Simulation summary

r2SCAN run on monoclinic La₆Ir₃Ag (P2₁/m, monoclinic) finished: average atomic basin volume of lanthanum from Bader analysis = 26.5 Å³, average atomic basin volume of iridium from Bader analysis = 35.6 Å³, average atomic basin volume of silver from Bader analysis = 37.3 Å³
r2SCAN+rVV10 run on orthorhombic indium oxide fluoride (Pmmn, orthorhombic) finished: average atomic basin volume of indium from Bader analysis = 11.6 Å³, average atomic basin volume of oxygen from Bader analysis = 13.0 Å³, average atomic basin volume of fluorine from Bader analysis = 13.6 Å³
r2SCAN run on BaRh5Sb2 (Immm) finished: average atomic basin volume of barium from Bader analysis = 23.8 Å³, average atomic basin volume of rhodium from Bader analysis = 18.9 Å³, average atomic basin volume of antimony from Bader analysis = 18.5 Å³
r2SCAN+rVV10 run on orthorhombic InAl₄Te₇ (Pmn2₁, orthorhombic) finished: average atomic basin volume of indium from Bader analysis = 33.3 Å³, average atomic basin volume of aluminum from Bader analysis = 8.5 Å³, average atomic basin volume of tellurium from Bader analysis = 48.0 Å³
r2SCAN run on cubic V₆PtGa (Pm3̄, cubic) finished: average atomic basin volume of vanadium from Bader analysis = 11.6 Å³, average atomic basin volume of platinum from Bader analysis = 22.4 Å³, average atomic basin volume of gallium from Bader analysis = 17.4 Å³
r2SCAN run on tetragonal SrIr₄Si₃ (P4/mmm, tetragonal) finished: average atomic basin volume of strontium from Bader analysis = 16.3 Å³, average atomic basin volume of iridium from Bader analysis = 21.0 Å³, average atomic basin volume of silicon from Bader analysis = 10.7 Å³
r2SCAN run on orthorhombic Nb₂NiB₃ (Fmmm, orthorhombic) finished: average atomic basin volume of niobium from Bader analysis = 11.8 Å³, average atomic basin volume of nickel from Bader analysis = 11.7 Å³, average atomic basin volume of boron from Bader analysis = 8.9 Å³
r2SCAN run on orthorhombic YbNiIn₂ (Cmcm, orthorhombic) finished: average atomic basin volume of ytterbium from Bader analysis = 17.3 Å³, average atomic basin volume of nickel from Bader analysis = 17.8 Å³, average atomic basin volume of indium from Bader analysis = 23.9 Å³
r2SCAN run on orthorhombic MgCu₁₄Si (Amm2, orthorhombic) finished: average atomic basin volume of magnesium from Bader analysis = 4.9 Å³, average atomic basin volume of copper from Bader analysis = 12.1 Å³, average atomic basin volume of silicon from Bader analysis = 15.2 Å³
r2SCAN run on rhombohedral Pd₃Pt₂Cu₆ (R3̄m, rhombohedral) finished: average atomic basin volume of palladium from Bader analysis = 15.1 Å³, average atomic basin volume of platinum from Bader analysis = 16.2 Å³, average atomic basin volume of copper from Bader analysis = 11.4 Å³
r2SCAN run on hexagonal Sc₂Fe₃Ir (P6₃/mmc, hexagonal) finished: average atomic basin volume of scandium from Bader analysis = 10.9 Å³, average atomic basin volume of iron from Bader analysis = 15.0 Å³, average atomic basin volume of iridium from Bader analysis = 24.2 Å³
r2SCAN run on cubic MnNi₇ (Fm3̄m, cubic) finished: average atomic basin volume of manganese from Bader analysis = 9.8 Å³, average atomic basin volume of nickel from Bader analysis = 11.0 Å³
r2SCAN run on MgRuGa (Pmmm) finished: average atomic basin volume of magnesium from Bader analysis = 7.4 Å³, average atomic basin volume of ruthenium from Bader analysis = 28.1 Å³, average atomic basin volume of gallium from Bader analysis = 19.1 Å³
r2SCAN+rVV10 run on monoclinic CsPbVS₄ (P2₁/m, monoclinic) finished: average atomic basin volume of cesium from Bader analysis = 38.3 Å³, average atomic basin volume of lead from Bader analysis = 23.9 Å³, average atomic basin volume of vanadium from Bader analysis = 9.5 Å³, average atomic basin volume of sulfur from Bader analysis = 32.4 Å³
r2SCAN run on Pr3Ni2Ga2 (Pbcm) finished: average atomic basin volume of praseodymium from Bader analysis = 22.9 Å³, average atomic basin volume of nickel from Bader analysis = 18.5 Å³, average atomic basin volume of gallium from Bader analysis = 23.4 Å³
r2SCAN+U run on orthorhombic YMoO₃ (Pnma, orthorhombic) finished: average atomic basin volume of yttrium from Bader analysis = 12.3 Å³, average atomic basin volume of molybdenum from Bader analysis = 12.0 Å³, average atomic basin volume of oxygen from Bader analysis = 12.5 Å³
r2SCAN run on monoclinic Mg₄Pt₂Ga₃ (C2/m, monoclinic) finished: average atomic basin volume of magnesium from Bader analysis = 6.4 Å³, average atomic basin volume of platinum from Bader analysis = 32.0 Å³, average atomic basin volume of gallium from Bader analysis = 23.4 Å³
r2SCAN+rVV10 run on monoclinic Cs₂CeSnS₄ (P2/m, monoclinic) finished: average atomic basin volume of cesium from Bader analysis = 36.5 Å³, average atomic basin volume of cerium from Bader analysis = 19.2 Å³, average atomic basin volume of tin from Bader analysis = 22.7 Å³, average atomic basin volume of sulfur from Bader analysis = 31.6 Å³
r2SCAN+rVV10 run on monoclinic potassium hexachlorohafnate(IV) (P2₁/c, monoclinic) finished: average atomic basin volume of potassium from Bader analysis = 21.2 Å³, average atomic basin volume of hafnium from Bader analysis = 11.3 Å³, average atomic basin volume of chlorine from Bader analysis = 32.0 Å³
r2SCAN run on tetragonal MgZrMo (P4/nmm, tetragonal) finished: average atomic basin volume of magnesium from Bader analysis = 16.9 Å³, average atomic basin volume of zirconium from Bader analysis = 23.5 Å³, average atomic basin volume of molybdenum from Bader analysis = 20.4 Å³
r2SCAN run on tetragonal Ba₅Mg₄Ag (P4/mmm, tetragonal) finished: average atomic basin volume of barium from Bader analysis = 35.4 Å³, average atomic basin volume of magnesium from Bader analysis = 45.9 Å³, average atomic basin volume of silver from Bader analysis = 42.2 Å³
r2SCAN run on monoclinic Y₆GaS₅ (C2/m, monoclinic) finished: average atomic basin volume of yttrium from Bader analysis = 15.6 Å³, average atomic basin volume of gallium from Bader analysis = 32.1 Å³, average atomic basin volume of sulfur from Bader analysis = 27.7 Å³
r2SCAN run on BaPdO3 (R-3m) finished: average atomic basin volume of barium from Bader analysis = 23.2 Å³, average atomic basin volume of palladium from Bader analysis = 10.7 Å³, average atomic basin volume of oxygen from Bader analysis = 12.8 Å³
r2SCAN run on tetragonal Ni₅AuAl₄ (P4/mmm, tetragonal) finished: average atomic basin volume of nickel from Bader analysis = 16.3 Å³, average atomic basin volume of gold from Bader analysis = 17.5 Å³, average atomic basin volume of aluminum from Bader analysis = 5.7 Å³